DFT results

[r2SCAN] triclinic V3Sb(PO4)6 [P1]: average Bader charge of V = 2.40 e, average Bader charge of Sb = 3.28 e, average Bader charge of P = 3.91 e, average Bader charge of O = -1.42 e
[r²SCAN+rVV10] monoclinic C9H5N2NiS2 [C2/c]: shortest C–H bond length = 1.08 Å, shortest C–N bond length = 1.16 Å, shortest C–C bond length = 1.38 Å, shortest C–S bond length = 1.72 Å, shortest Ni–C bond length = 2.06 Å
[r²SCAN+rVV10] orthorhombic Sn3SbTe2 [Immm]: N(EF) with SOC = 0.42 per eV per atom
[HSE06] monoclinic Na2V(CO3)(PO4) [P21]: calculated E_gap = 3.3 eV
[r²SCAN+rVV10] orthorhombic Sr8Bi2Sb3 [Cmmm]: N(EF) with SOC = 0.25 per eV per atom
[r2SCAN] PdCu2Ga2 [C2/m]: DOS at the Fermi level = 0.25 per eV per atom
[r²SCAN+rVV10] rhombohedral TlCeSe2 [R-3m]: K0 = 42 GPa
[r2SCAN] WGe2 [I4/mmm]: N(EF) with SOC = 0.20 per eV per atom
[r²SCAN+U] triclinic FeSnF4 [P-1]: hull distance = 19 meV/atom, ρ_calc = 4.98 g/cm3, formation enthalpy with spin-orbit coupling = -2.454 eV/atom
[r²SCAN+rVV10] monoclinic C2H8AgClN2O4 [P21/c]: shear modulus G = 9.6 GPa, elastic modulus = 25.3 GPa, Poisson ratio (ν) = 0.31, ρ_calc = 2.73 g/cm3, hydrostatic bulk modulus = 22.1 GPa, universal anisotropic index = 0.39
[r2SCAN] Ru2TaIn [Fm-3m]: N(EF) with SOC = 0.04 per eV per atom
[r²SCAN+rVV10] Cs2Na2USe4 [C2/m]: average QTAIM atomic volume of Cs = 39.7 Å^3, average QTAIM atomic volume of Na = 9.4 Å^3, average QTAIM atomic volume of U = 21.9 Å^3, average QTAIM atomic volume of Se = 41.3 Å^3
[r2SCAN] Ti5As3 [P63/mcm]: cell volume per atom = 16 Å³ per atom
[r2SCAN] hexagonal V4InAlN2 [P-6m2]: net magnetization = 0.0 μB/atom
[r2SCAN] hexagonal Lu3Ni8Al [P63/mmc]: Lu 5d partial density of states at the Fermi level per eV per Lu atom = 0.45, Lu 4f partial density of states at the Fermi level per eV per Lu atom = 0.004, Ni 3d partial density of states at the Fermi level per eV per Ni atom = 0.69, Al 3p partial density of states at the Fermi level per eV per Al atom = 0.43
[r2SCAN] SrCa4Mg5 [P4/mmm]: heat of formation = -0.1 eV/atom
[r²SCAN+rVV10] monoclinic LaPuNBr3 [C2/m]: magnitude of the N quadrupole coupling constant = 1.01 MHz, frequency of the uppermost N NQR line = 0.953 MHz
[r2SCAN] Li3Dy2HoSe6 [C2/m]: splitting of the top two valence bands = 0.01 eV
[r2SCAN] LaY3Al8 [P3m1]: heat of formation = -0.5 eV/atom
[r2SCAN] hexagonal Pd6Sn2Se [P-62m]: worst-axis ρ0λ = 20.3 ×10⁻¹⁶ Ω m²
[r²SCAN+rVV10] monoclinic KBiP2S7 [P21/c]: Vzz at the K nucleus = 0.52 ×10²¹ V/m², EFG asymmetry (K) = 0.24, magnitude of the K quadrupole coupling constant = 0.757 MHz, frequency of the uppermost K NQR line = 0.382 MHz, Vzz at the Bi nucleus = -10.4 ×10²¹ V/m², EFG asymmetry (Bi) = 0.63
[r²SCAN+U] cubic RbMnCl3: average QTAIM atomic volume of Rb = 28.1 Å^3, average QTAIM atomic volume of Mn = 11.2 Å^3, average QTAIM atomic volume of Cl = 30.4 Å^3
[r²SCAN+SOC] monoclinic BaSn3S4 [Pm]: SOC-induced valence-band spin splitting = 4 meV, linear spin-splitting coefficient for holes = 0.22 eV Å, SOC-induced conduction-band spin splitting = 54 meV
[r²SCAN+rVV10] monoclinic C2H3N5O2 [P21/c]: heat of formation = 0.0 eV/atom
[r²SCAN+U] Ca3Mo2Si4O14 [C2/c]: electron DOS mass mde = 0.45 m_0, conduction band effective density of states Nc at 300 K = 7.6e+18 cm⁻³, energy separation to the next conduction band of the same spin = 0.35 eV, energy separation to the opposite-spin conduction band minimum = 0.01 eV, effective mass of holes = 7.9 m_0, DOS effective mass m*_DOS (holes) = 7.9 m_0
[r²SCAN+U+rVV10] cubic Rb2NaCrBr6 [Fm-3m]: electron DOS mass mde = 1.4 m_0, conduction band effective density of states Nc at 300 K = 4.1e+19 cm⁻³, energy separation to the next conduction band of the same spin = 0.24 eV, effective mass of holes = 1.6 m_0, DOS effective mass m*_DOS (holes) = 5.9 m_0, hole effective density of states (Nv) at 300 K = 3.6e+20 cm⁻³
[r2SCAN] orthorhombic K2NaLiS2 [Ibam]: average QTAIM atomic volume of K = 22.6 Å^3, average QTAIM atomic volume of Na = 9.2 Å^3, average QTAIM atomic volume of Li = 3.8 Å^3, average QTAIM atomic volume of S = 41.9 Å^3
[r2SCAN] orthorhombic Ni3IrGe2 [Pmc21]: electron occupation of the 4p subshell per germanium atom = 3.0, band center ε_4p − EF of occupied Ge states = -4.92 eV
[r2SCAN] rhombohedral Rb3Sr3IrO8 [R-3m]: cell volume per atom = 19 Å³ per atom
[r2SCAN] tetragonal Pt6InGa [P4/mmm]: heat of formation = -0.4 eV/atom
[r2SCAN] tetragonal YIr2GaSi [P4/nmm]: unscreened Drude plasma frequency ħω_p = 4.45 eV, minimum principal-axis bare plasma energy ħω_p,min = 3.98 eV, ħω of the lowest plasmon = 19.11 eV, percentage of solar radiation absorbed by an opaque slab = 45 %, daylight transmission at 10 nm thickness = 27 %, spectral extent of optical hyperbolicity = 0.00 eV
[r²SCAN+SOC] cubic Sr2MgMoO6: ΔSO = 0.018 eV, SOC-induced valence-band spin splitting = 0.00 meV, linear spin-splitting coefficient for holes = 0.00 eV Å, SOC-induced conduction-band spin splitting = 0.00 meV, conduction-band spin-splitting coefficient α = 0.00 eV Å